Simulation summary

We ran r2SCAN meta-GGA on the (110) surface of ZrTi2Co3 (space group P4/mmm) and found that its E_ads of CO (r2SCAN) is -2.712 eV.

When Pd2Mg4La (211) (space group P42/mnm) (slab: large) is calculated with r2SCAN meta-GGA, the E_ads of CO (r2SCAN) is -1.276 eV.

We ran r2SCAN meta-GGA on Ti5N2 (space group C2/c) and found that its E_ads of CO (r2SCAN) is -4.257 eV.

When rock-salt HfC (100) is calculated with r2SCAN meta-GGA, the E_ads of CO (r2SCAN) is -1.36 eV.

We ran r2SCAN meta-GGA on Ti2ZrTe (010) (space group Cmcm) and found that its E_ads of CO (r2SCAN) is -3.679 eV.

We ran r2SCAN meta-GGA on Cu3Te2 (space group P4mm) (remark: −0.61 eV on another face) and found that its E_ads of CO (r2SCAN) is -0.81 eV.

We ran r2SCAN meta-GGA on Ti4AlN3 MAX phase (10-10) and found that its E_ads of CO (r2SCAN) is -1.68 eV.

We ran r2SCAN meta-GGA on Pt3Sb4Se2 (0001) (space group P31m) and found that its E_ads of CO (r2SCAN) is -0.21 eV.